Calculated properties

an Al2Ga3N2P3(010) slab (Cm) (slab thickness = 3.6 Å) was studied in r²SCAN+D4, where its surface energy γ equals 0.85 J m⁻².
Within r²SCAN+D3(BJ), the (11-20) surface of InAl2B2As5 (R3m) (5.7 Å film) is found to have a surface energy γ of 0.60 J m⁻².
a CuGaTe2(11-20) slab (P3m1) (slab thickness = 8.5 Å) was studied in r²SCAN, where its surface energy γ equals 0.25 J m⁻².
Within r²SCAN+SOC, a Mg5Zr4(101) slab (I4/mmm) (slab thickness = 7.6 Å) (remark: doubtful: it includes the strain energy of another functional's geometry) is found to have a surface energy γ of 1.44 J m⁻².
an ordered GeSe0.5Te0.5(010) slab (Cm) (slab thickness = 4.0 Å) was studied in r²SCAN, where its surface energy γ equals 0.23 J m⁻².
Within PBEsol, the (001) surface of HfAuIn (Cmcm) (5.1 Å film) is found to have a surface energy γ of 1.46 J m⁻².
an ordered In0.25Al0.75As0.75Sb0.25(11-20) slab (R3m) (slab thickness = 8.4 Å) was studied in HSE06, where its surface energy γ equals 0.61 J m⁻².
a ScTeZr(101) slab (P4/nmm) (slab thickness = 10.9 Å) was studied in HSE06 (remark: doubtful: it includes the strain energy of another functional's geometry), where its surface energy γ equals 1.51 J m⁻².
Within r²SCAN, a GePd5PtSi2(010) slab (Amm2) (slab thickness = 22.3 Å) is found to have a surface energy γ of 1.51 J m⁻².
Within r²SCAN, a CuGaNSr(100) slab (P4/nmm) (slab thickness = 3.7 Å) is found to have a surface energy γ of 0.93 J m⁻².
an Ag4CuLa5(101) slab (P4/mmm) (slab thickness = 3.6 Å) was studied in vdW-DF-cx (remark: doubtful: it includes the strain energy of another functional's geometry), where its surface energy γ equals 1.38 J m⁻².
Within PET-OMat-S (machine-learned potential), the (100) surface of NiTe (I4/m) (13.6 Å film) is found to have a surface energy γ of 0.59 J m⁻².
Within PBEsol, an Ag8Y(110) slab (I4/mmm) (slab thickness = 6.2 Å) is found to have a surface energy γ of 1.02 J m⁻².
The (111) surface of L12 Ni3Sn (Pm-3m) (6.4 Å film) was studied in CHGNet 0.3.0 (machine-learned potential), where its surface energy γ equals 1.07 J m⁻².
a La4OSn2(100) slab (I4/mmm) (slab thickness = 7.2 Å) was studied in HSE06 (remark: doubtful: it includes the strain energy of another functional's geometry), where its surface energy γ equals 0.91 J m⁻².
a PtRh4Ti5(110) slab (P4/mmm) (slab thickness = 6.1 Å) was studied in PET-OMat-S (machine-learned potential), where its surface energy γ equals 1.90 J m⁻².
an AgRhTi4(110) slab (P4/mmm) (slab thickness = 8.5 Å) was studied in optB88-vdW (remark: doubtful: it includes the strain energy of another functional's geometry), where its surface energy γ equals 2.24 J m⁻².
a Cd3Zr(111) slab (Pm-3m) (slab thickness = 12.5 Å) was studied in LDA (remark: doubtful: it includes the strain energy of another functional's geometry), where its surface energy γ equals 1.33 J m⁻².
an Ir5Pt(010) slab (Cmmm) (slab thickness = 17.3 Å) was studied in PET-OMat-S (machine-learned potential), where its surface energy γ equals 2.96 J m⁻².
The (10-11) surface of CaMg6Zn6 (P6/mmm) (12.6 Å film) was studied in r²SCAN+D3(BJ)-ATM, where its surface energy γ equals 1.06 J m⁻².
an O4TiV(100) slab (Pmma) (slab thickness = 7.6 Å) was studied in PBEsol, where its surface energy γ equals 0.57 J m⁻².
Within r²SCAN, the (001) surface of NpS2 (P4/nmm) (22.4 Å film) is found to have a surface energy γ of 0.55 J m⁻².
Within LDA, the (110) surface of ScAgZnAl (F-43m) (4.5 Å film) (remark: doubtful: it includes the strain energy of another functional's geometry) is found to have a surface energy γ of 1.47 J m⁻².
an AgBaCrTe3(010) slab (P2_1/m) (slab thickness = 8.5 Å) was studied in r²SCAN (remark: doubtful: it includes the strain energy of another functional's geometry), where its surface energy γ equals 0.49 J m⁻².